Simulation summary

HSE gives Mg4Se3O (Pm-3m) (remark: doubtful: the cell and its end members may not have kept one structure) a ΔE_mix vs. Fm-3m MgO and Fm-3m MgSe of 369.6 meV/atom.